Computed values

r²SCAN+rVV10//rev-vdW-DF2 run on CH3OH* → CH3O* + H* on Cp-precovered Mo(321) (2.4 Cp/nm²), surface cell area 1.67 nm² (remark: the same calculation in rev-vdW-DF2 missed its lab check on clean surfaces' barriers; the layer has a lower arrangement that the search missed; any barrier to entering the layer is left out) finished: transition-state energy referenced to the vapor-phase reactant = -0.48 eV
optB88-vdW//rev-vdW-DF2 run on reaction Si2Cl6* → 2 SiCl3* on Ni-terminated δ-Ni2Si(100) (axes b < a < c) precovered with 3.8 Cl per nm², surface cell area 1.05 nm² (remark: the same calculation in rev-vdW-DF2 missed its lab check on clean surfaces' barriers; the barrier may be too high, as the path starts above the reactants' lowest state; the surface itself rearranges; the layer rearranges into a higher form than its reference, and a lower one may exist; any barrier to entering the layer is left out; only an estimate, as no saddle converged) finished: transition-state energy referenced to the vapor-phase reactant = -0.82 eV
optB88-vdW//rev-vdW-DF2 run on reaction Ir(MeCp)(cod)* → Ir(MeCp)* + cod* on Ir(111) precovered with 7.4 O per nm², 1.61 nm² cell, cod: 1,5-cyclooctadiene (remark: the same calculation in rev-vdW-DF2 missed its lab check on clean surfaces' barriers; DFT didn't follow the whole path) finished: transition-state energy referenced to the vapor-phase reactant = 0.25 eV
rev-vdW-DF2 run on the reaction Ru(CH3)Cp(CO)2* → Ru(cyclo[CCHCHCHCH])(CH3)(CO)2* + H* on Ru(0001) precovered with 6.3 CH3 per nm², 1.59 nm² cell (remark: this method missed its lab check on clean surfaces' barriers; the layer rearranges into a higher form than its reference, and a lower one may exist; the search may have missed a lower arrangement of the layer; any barrier to entering the layer is left out) finished: transition-state energy referenced to the vapor-phase reactant = -0.74 eV
optB88-vdW//rev-vdW-DF2 run on reaction SiHCl3* → SiHCl2* + Cl* on Si-terminated tetragonal MoSi2(112) precovered with 4.0 PF3 per nm², surface cell area 1.24 nm² (remark: the same calculation in rev-vdW-DF2 missed its lab check on clean surfaces' barriers; the layer has a lower arrangement that the search missed; the search may have missed a lower arrangement of the layer; any barrier to entering the layer is left out; only an estimate, as no saddle converged) finished: transition-state energy referenced to the vapor-phase reactant = 0.04 eV
r²SCAN+rVV10//rev-vdW-DF2 run on reaction Rh(C2H4)2(Cp)* → Rh(C2H4)(Cp)* + C2H4* on Rh(100) (remark: the same calculation in rev-vdW-DF2 missed its lab check; an earlier saddle may be higher) finished: transition-state energy referenced to the vapor-phase reactant = -4.06 eV
optB88-vdW//rev-vdW-DF2 run on reaction [CH3][N]1[SiH]2[N]([CH3])[C]12[CH3]* → cyclo[C(CH3)(NCH3)N(CH3)SiH]* on Ni/Si-terminated NiSi(010) (axes b < a < c) (remark: the same calculation in rev-vdW-DF2 missed its lab check; it probably has a faster way to split; further bonds break past the saddle; the top lies below the separated reactants or products) finished: transition-state energy referenced to the vapor-phase reactant = -2.86 eV
optB88-vdW//rev-vdW-DF2 run on Si3H8* dissociation to SiH3SiHSiH3* + H* on the (110) face of Si-terminated Mo3Si carrying 3.7 N(CH3)2 per nm², surface cell area 1.35 nm² (remark: the same calculation in rev-vdW-DF2 missed its lab check on clean surfaces' barriers; the layer rearranges into a higher form than its reference, and a lower one may exist; the search may have missed a lower arrangement of the layer) finished: transition-state energy referenced to the vapor-phase reactant = -1.31 eV, TS energy shift, covered minus clean surface, gas-referenced = 0.15 eV
rev-vdW-DF2 run on the reaction Ni(CH2CHCH2)(Cp)* → Ni(CH2CHCH)(Cp)* + H* on Al/Ni-terminated NiAl(110) precovered with 22.4 Ni per nm², 0.94 nm² cell (remark: this method missed its lab check on clean surfaces' barriers; the surface itself rearranges; the layer rearranges into a higher form than its reference, and a lower one may exist; only an estimate, as no saddle converged) finished: transition-state energy referenced to the vapor-phase reactant = -2.60 eV
RPBE//rev-vdW-DF2 run on Si2Cl6* → SiCl2SiCl3* + Cl*, Co/Si-terminated CoSi(100), 1.3 iPr-amd nm⁻² precoverage, 1.56 nm² cell, iPr-amd: N,N'-diisopropylacetamidinate finished: transition-state energy referenced to the vapor-phase reactant = 1.45 eV
r²SCAN+rVV10//rev-vdW-DF2 run on Si2Cl6* → SiCl2SiCl3* + Cl* on Si-terminated C54-TiSi2(111) with 13.2 F/nm² preadsorbed, surface cell area 1.36 nm² (remark: the same calculation in rev-vdW-DF2 missed its lab check on clean surfaces' barriers; the layer has a lower arrangement that the search missed; the surface itself rearranges; counts from the reactant's rearranged layer; the top may be too high, as its layer is in a higher form than the reactant's; the search may have missed a lower arrangement of the layer; may include a further rebuilding of the surface; the layer is metastable; the barrier may be too low, as DFT didn't follow the whole path) finished: transition-state energy referenced to the vapor-phase reactant = 0.82 eV
optB88-vdW//rev-vdW-DF2 run on reaction Cu(hfac)2* → Cu(hfac)* + hfac* on Al-terminated θ-CuAl2(001) precovered with 1.6 CH3CH(CH2)CH3 per nm², 1.83 nm² cell, hfac: hexafluoroacetylacetonate (remark: the same calculation in rev-vdW-DF2 missed its lab check on clean surfaces' barriers; the layer has a lower arrangement that the search missed; the saddle has no imaginary mode on a rigid slab; the surface itself rearranges; the top lies below the separated reactants or products) finished: transition-state energy referenced to the vapor-phase reactant = -6.69 eV, TS energy shift, covered minus clean surface, gas-referenced = -0.39 eV